According to DFT-r2SCAN, Si2O(PO4)2 (R-3m) has a hole self-trapping energy of 1.61 eV and a depth of the self-trapped hole's level of 3.61 eV.
At the DFT-r2SCAN level, K$_{2}$TiF$_{6}$ (No. 164) shows a hole self-trapping energy of 1.88 eV, a depth of the self-trapped hole's level of 4.26 eV and a hole hopping barrier of 0.03 eV.
At the r2SCAN+rVV10 level, ScOCl (No. 166) shows a hole self-trapping energy of 0.28 eV and a depth of the self-trapped hole's level of 1.31 eV.
According to DFT-r2SCAN, TlCaP3O9 (P-6c2) has a hole self-trapping energy of 0.83 eV and a depth of the self-trapped hole's level of 2.18 eV.